Simulation summary

Ca4MgAg (P4/mmm), Li substituting for Ag, 1 in 4; LDA (remark: doubtful: it includes the strain energy of another functional's geometry); substitutional energy: 0.69 eV